{"formula": "amorphous SiO2 film surface with an areal OH density of 4.1/nm²", "case": "reaction O-H* + RuO4 → O-RuO3(OH)* at a full inhibitor layer of acetic acid (bound by AcOH + OH* → C2H3O2* + H2O; 3.4 per nm²), less one molecule per cell,, 1.45 nm² cell, gas at 10 Pa", "xc": "transition-state theory on rev-vdW-DF2//r2SCAN+rVV10", "remark": "not checked against measurements; one patch of a glass that a learned potential made; the product can fall back, so it assumes a further step that takes 1 s; the slab has a lower form; with estimated vibrations", "base-10 logarithm of the per-site net rate in s⁻¹ at 150 °C, assuming no competing reactions": -21.2, "base-10 logarithm of the per-site net rate in s⁻¹ at 250 °C, assuming no competing reactions": -19.4, "base-10 logarithm of the per-site net rate in s⁻¹ at 350 °C, assuming no competing reactions": -18.2}
{"formula": "NH2/NH-terminated amorphous Si3N4 (4.3 NH2/nm², 4.3 NH/nm²)", "case": "reaction N-H* + HfCp(NMe2)3 → N-Hf(C5H5)(NMe2)2* + HNMe2 (HfCp(NMe2)3 = (cyclopentadienyl)tris(dimethylamido)hafnium) at a full inhibitor layer of pivalic acid (bound by tBuCOOH + NH2* → C5H9O2* + NH3; 3.4 per nm²), less one molecule per cell,, 1.16 nm² cell, gas at 10 Pa", "xc": "transition-state theory on optB88-vdW//r2SCAN+rVV10", "remark": "not checked against measurements; from a constrained structure, not a true saddle; its edge-sharing tetrahedra may be unusually reactive; one patch of a glass that a learned potential made; the final products' energy is unknown; the slab has a lower form; with estimated vibrations", "base-10 logarithm of the per-site net rate in s⁻¹ at 150 °C, assuming no competing reactions": -38.1, "base-10 logarithm of the per-site net rate in s⁻¹ at 250 °C, assuming no competing reactions": -31.6, "base-10 logarithm of the per-site net rate in s⁻¹ at 350 °C, assuming no competing reactions": -27.2}
{"formula": "clean W(110)", "case": "reaction Hf(NMe2)4 → Hf(NMe2)3* + NMe2* (Hf(NMe2)4 = tetrakis(dimethylamido)hafnium) at a full inhibitor layer of N,N-dimethylaniline (bound by PhNMe2 → C8H10N* + ½ H2; 2.0 per nm²), 1.48 nm² cell, gas at 10 Pa", "xc": "transition-state theory on rev-vdW-DF2//r2SCAN+rVV10", "remark": "not checked against measurements; from a constrained structure, not a true saddle; the final products' energy is unknown; with estimated vibrations", "base-10 logarithm of the per-site net rate in s⁻¹ at 150 °C, assuming no competing reactions": -33.7, "base-10 logarithm of the per-site net rate in s⁻¹ at 250 °C, assuming no competing reactions": -28.6, "base-10 logarithm of the per-site net rate in s⁻¹ at 350 °C, assuming no competing reactions": -25.1}
{"formula": "amorphous HfO2 film surface with an areal OH density of 6.7/nm²", "case": "reaction [C4H9S]* + Hf(NEtMe)4 → NEtMe* + [C4H9S]Hf(NEtMe)3 (Hf(NEtMe)4 = tetrakis(ethylmethylamido)hafnium) at a full inhibitor layer of butanethiol (bound by BuSH + OH* → C4H9S* + H2O; 3.3 per nm²), less one molecule per cell,, 1.19 nm² cell, gas at 10 Pa", "xc": "transition-state theory on rev-vdW-DF2//r2SCAN+rVV10", "remark": "not checked against measurements; an unconfirmed saddle; one patch of a glass that a learned potential made; the separated products may be too high; with estimated vibrations", "base-10 logarithm of the per-site net rate in s⁻¹ at 150 °C, assuming no competing reactions": -13.6, "base-10 logarithm of the per-site net rate in s⁻¹ at 250 °C, assuming no competing reactions": -12.0, "base-10 logarithm of the per-site net rate in s⁻¹ at 350 °C, assuming no competing reactions": -11.0}